| Compound | Symmetry | Functional | Result |
|---|---|---|---|
| Th7Ru3 | P63mc | r²SCAN | interband part of Im ε(ω) at a photon energy of 3 eV 16; interband part of Im ε(ω) at a photon energy of 5 eV 9.5 |
| Ir3Mo2Zn | P4/mmm | r²SCAN | interband part of Im ε(ω) at a photon energy of 3 eV 24; interband part of Im ε(ω) at a photon energy of 5 eV 12 |
| PRhRu | F-43m | r²SCAN | interband part of Im ε(ω) at a photon energy of 3 eV 7.7; interband part of Im ε(ω) at a photon energy of 5 eV 7.8 |
| RbNaTl4 | P6/mmm | r²SCAN | interband part of Im ε(ω) at a photon energy of 3 eV 7.5; interband part of Im ε(ω) at a photon energy of 5 eV 3.8 |
| InPt2SnSr | P4/nmm | r²SCAN | interband part of Im ε(ω) at a photon energy of 0.5 eV 73; interband part of Im ε(ω) at a photon energy of 0.75 eV 53; interband part of Im ε(ω) at a photon energy of 1 eV 29; interband part of Im ε(ω) at a photon energy of 1.25 eV 19; interband part of Im ε(ω) at a photon energy of 1.5 eV 15; interband part of Im ε(ω) at a photon energy of 2 eV 9.7 |
| Hg3Y | P63/mmc | r²SCAN | interband part of Im ε(ω) at a photon energy of 3 eV 10; interband part of Im ε(ω) at a photon energy of 5 eV 5.0 |
| Au2MgMn | P4/mmm | r²SCAN | interband part of Im ε(ω) at a photon energy of 0.5 eV 73; interband part of Im ε(ω) at a photon energy of 0.75 eV 38; interband part of Im ε(ω) at a photon energy of 1 eV 19; interband part of Im ε(ω) at a photon energy of 1.25 eV 16; interband part of Im ε(ω) at a photon energy of 1.5 eV 13; interband part of Im ε(ω) at a photon energy of 2 eV 14 |
| PtTa2V | P42/mmc | r²SCAN | interband part of Im ε(ω) at a photon energy of 3 eV 17; interband part of Im ε(ω) at a photon energy of 5 eV 11 |
| AsC4Ti6 | Cmcm | r²SCAN | interband part of Im ε(ω) at a photon energy of 0.5 eV 52; interband part of Im ε(ω) at a photon energy of 0.75 eV 42; interband part of Im ε(ω) at a photon energy of 1 eV 32; interband part of Im ε(ω) at a photon energy of 1.25 eV 23; interband part of Im ε(ω) at a photon energy of 1.5 eV 19; interband part of Im ε(ω) at a photon energy of 2 eV 18 |
| Tm5Ru2 | C2/c | r²SCAN | interband part of Im ε(ω) at a photon energy of 3 eV 17; interband part of Im ε(ω) at a photon energy of 5 eV 5.7 |
| Ca3AgZn8 | R3m | r²SCAN | interband part of Im ε(ω) at a photon energy of 0.5 eV 107; interband part of Im ε(ω) at a photon energy of 0.75 eV 59; interband part of Im ε(ω) at a photon energy of 1 eV 50; interband part of Im ε(ω) at a photon energy of 1.25 eV 42; interband part of Im ε(ω) at a photon energy of 1.5 eV 28; interband part of Im ε(ω) at a photon energy of 2 eV 16 |
| A15 Nb3Pb | - | r²SCAN | interband part of Im ε(ω) at a photon energy of 0.5 eV 78; interband part of Im ε(ω) at a photon energy of 0.75 eV 53; interband part of Im ε(ω) at a photon energy of 1 eV 28; interband part of Im ε(ω) at a photon energy of 1.25 eV 34; interband part of Im ε(ω) at a photon energy of 1.5 eV 34; interband part of Im ε(ω) at a photon energy of 2 eV 26 |
| BPd6Sr2Zn | R-3m | r²SCAN | interband part of Im ε(ω) at a photon energy of 0.5 eV 17; interband part of Im ε(ω) at a photon energy of 0.75 eV 14; interband part of Im ε(ω) at a photon energy of 1 eV 23; interband part of Im ε(ω) at a photon energy of 1.25 eV 22; interband part of Im ε(ω) at a photon energy of 1.5 eV 23; interband part of Im ε(ω) at a photon energy of 2 eV 23 |
| AsCeGd | I4/mmm | r²SCAN | interband part of Im ε(ω) at a photon energy of 0.5 eV 46; interband part of Im ε(ω) at a photon energy of 0.75 eV 33; interband part of Im ε(ω) at a photon energy of 1 eV 32; interband part of Im ε(ω) at a photon energy of 1.25 eV 24; interband part of Im ε(ω) at a photon energy of 1.5 eV 17; interband part of Im ε(ω) at a photon energy of 2 eV 14 |
| InNb6Zn | Cmmm | r²SCAN | interband part of Im ε(ω) at a photon energy of 0.5 eV 53; interband part of Im ε(ω) at a photon energy of 0.75 eV 51; interband part of Im ε(ω) at a photon energy of 1 eV 48; interband part of Im ε(ω) at a photon energy of 1.25 eV 43; interband part of Im ε(ω) at a photon energy of 1.5 eV 38; interband part of Im ε(ω) at a photon energy of 2 eV 31 |
| Ag3Sc | Pm-3n | r²SCAN | interband part of Im ε(ω) at a photon energy of 0.5 eV 0.80; interband part of Im ε(ω) at a photon energy of 0.75 eV 2.5; interband part of Im ε(ω) at a photon energy of 1 eV 17; interband part of Im ε(ω) at a photon energy of 1.25 eV 44; interband part of Im ε(ω) at a photon energy of 1.5 eV 48; interband part of Im ε(ω) at a photon energy of 2 eV 26 |
| Ca2Ir3PdSn4 | P-4m2 | r²SCAN | interband part of Im ε(ω) at a photon energy of 3 eV 7.6; interband part of Im ε(ω) at a photon energy of 5 eV 5.8 |
| Au3Ca2Ge4Rh | P-4m2 | r²SCAN | interband part of Im ε(ω) at a photon energy of 0.5 eV 74; interband part of Im ε(ω) at a photon energy of 0.75 eV 37; interband part of Im ε(ω) at a photon energy of 1 eV 32; interband part of Im ε(ω) at a photon energy of 1.25 eV 20; interband part of Im ε(ω) at a photon energy of 1.5 eV 16; interband part of Im ε(ω) at a photon energy of 2 eV 9.5 |
| CuPd5Te8 | F-43m | r2SCAN+rVV10 | interband part of Im ε(ω) at a photon energy of 3 eV 6.0; interband part of Im ε(ω) at a photon energy of 5 eV 5.8 |
| GeNi2P | Pbcm | r²SCAN | interband part of Im ε(ω) at a photon energy of 3 eV 8.9; interband part of Im ε(ω) at a photon energy of 5 eV 12 |
| InPd14Zr | P4/mmm | r²SCAN | interband part of Im ε(ω) at a photon energy of 0.5 eV 79; interband part of Im ε(ω) at a photon energy of 0.75 eV 64; interband part of Im ε(ω) at a photon energy of 1 eV 47; interband part of Im ε(ω) at a photon energy of 1.25 eV 32; interband part of Im ε(ω) at a photon energy of 1.5 eV 29; interband part of Im ε(ω) at a photon energy of 2 eV 21 |
| BaLa2Si6 | P6/mmm | r²SCAN | interband part of Im ε(ω) at a photon energy of 0.5 eV 79; interband part of Im ε(ω) at a photon energy of 0.75 eV 46; interband part of Im ε(ω) at a photon energy of 1 eV 39; interband part of Im ε(ω) at a photon energy of 1.25 eV 31; interband part of Im ε(ω) at a photon energy of 1.5 eV 20; interband part of Im ε(ω) at a photon energy of 2 eV 10 |
| AgAuSb | F-43m | r²SCAN | interband part of Im ε(ω) at a photon energy of 0.5 eV 28; interband part of Im ε(ω) at a photon energy of 0.75 eV 19; interband part of Im ε(ω) at a photon energy of 1 eV 9.3; interband part of Im ε(ω) at a photon energy of 1.25 eV 4.7; interband part of Im ε(ω) at a photon energy of 1.5 eV 11; interband part of Im ε(ω) at a photon energy of 2 eV 6.4 |
| Al2Ca2Ga3 | C2/m | r²SCAN | interband part of Im ε(ω) at a photon energy of 0.5 eV 52; interband part of Im ε(ω) at a photon energy of 0.75 eV 46; interband part of Im ε(ω) at a photon energy of 1 eV 35; interband part of Im ε(ω) at a photon energy of 1.25 eV 28; interband part of Im ε(ω) at a photon energy of 1.5 eV 24; interband part of Im ε(ω) at a photon energy of 2 eV 27 |